Calculated properties

A Zn atom (bonded to 4 O; 2.80 Å from the defect) at interstitial H (charge +1; as a hydroxyl; nearest metals Zn at 2.4 Å, In at 2.6 Å, Zn at 2.6 Å, Zn at 2.8 Å and In at 2.9 Å) in amorphous InGaZnO₄ with a low mass density of 5.24 g cm⁻³ was studied in DFT (r2SCAN) (remark: such values missed their lab check; a learned potential made the glass), where its ⁶⁷Zn quadrupole coupling constant (C_Q) equals -22.1 MHz and its asymmetry parameter of the nuclear quadrupole interaction equals 0.65.
A Zn atom (bonded to 4 O; 2.81 Å from the defect) at interstitial H (charge -1; as a hydroxyl; nearest metals Ga at 2.3 Å, Zn at 2.4 Å, Zn at 2.7 Å, Zn at 2.8 Å and In at 3.0 Å) in amorphous mixed oxide of indium, gallium and zinc in the atomic proportions 1:3:6 was studied in DFT (r2SCAN) (remark: such values missed their lab check; a learned potential made the glass; metals trap two of the electrons, and in HSE06 such forms are almost never as stable as charge +1), where its ⁶⁷Zn quadrupole coupling constant (C_Q) equals -30.8 MHz and its asymmetry parameter of the nuclear quadrupole interaction equals 0.55.
Within LAK on r²SCAN geometries, a Zn atom (bonded to 4 O; 3.62 Å from the defect) at an O vacancy holding one H (charge -1; as H on metal; the missing O was bonded to 3 In and 1 Zn; nearest metals In at 1.7 Å, Zn at 2.0 Å, Zn at 2.2 Å, Zn at 2.7 Å and Zn at 3.0 Å) in amorphous indium zinc oxide with an atomic In:Zn ratio of 1:3 (remark: such values missed their lab check; a learned potential made the glass; it may ionize in a larger cell; metals trap two of the electrons, and in HSE06 such forms are almost never as stable as charge +1) is found to have a ⁶⁷Zn quadrupole coupling constant (C_Q) of 13.4 MHz.
A Zn atom (bonded to 4 O at 1.88 to 2.05 Å) in amorphous In-Ga-Zn oxide (In:Ga:Zn = 5:1:6) (defect-free, quenched sample 1) was studied in r²SCAN with semicore states (remark: such values missed their lab check; a learned potential made the glass; the sign means little, as η is near 1), where its ⁶⁷Zn quadrupole coupling constant (C_Q) equals -24.2 MHz.
Within HSE06 on r²SCAN geometries, a Zn atom (neighbours O at 1.96, 1.96 and 1.98 Å; H at 1.65 Å; nearest metal Ga at 3.03 Å; 1.65 Å from the defect) at an O vacancy holding one H (charge -1; as H on metal; the missing O was bonded to 1 In, 1 Ga and 1 Zn; nearest metals Ga at 1.4 Å, In at 1.8 Å, Zn at 2.2 Å, In at 3.2 Å and Zn at 3.3 Å) in amorphous mixed oxide of indium, gallium and zinc in the atomic proportions 4:2:3 (remark: such values missed their lab check; a learned potential made the glass; it may ionize in a larger cell; metals trap two of the electrons, and in HSE06 such forms are almost never as stable as charge +1) is found to have a ⁶⁷Zn quadrupole coupling constant (C_Q) of 17.1 MHz and an asymmetry parameter of the nuclear quadrupole interaction of 0.55.
Within DFT (r2SCAN), a Zn atom (with a share of the trapped electrons; neighbours O at 1.94, 2.03 and 2.20 Å; nearest metal Ga at 2.57 Å; 1.75 Å from the defect) at an O vacancy (charge 0; the missing O was bonded to 2 Ga and 2 Zn; nearest metals Zn at 1.7 Å, Ga at 1.8 Å, Ga at 1.8 Å, Zn at 2.6 Å and Zn at 3.1 Å) in amorphous gallium zinc oxide with an atomic Ga:Zn ratio of 1:1 (remark: such values missed their lab check; a learned potential made the glass) is found to have a ⁶⁷Zn quadrupole coupling constant (C_Q) of 19.8 MHz and an asymmetry parameter of the nuclear quadrupole interaction of 0.79.
Within HSE06 on r²SCAN geometries, a Zn atom (bonded to 4 O; 2.12 Å from the defect) at an O vacancy holding two H (charge 0; as two H on metals; the missing O was bonded to 4 Zn; nearest metals Zn at 1.9 Å, Zn at 2.0 Å, Zn at 2.1 Å, Zn at 2.1 Å and Zn at 3.7 Å) in amorphous mixed oxide of indium, gallium and zinc in the atomic proportions 1:1:4 (remark: such values missed their lab check; a learned potential made the glass; includes a lasting rearrangement of the glass) is found to have a ⁶⁷Zn quadrupole coupling constant (C_Q) of 19.5 MHz.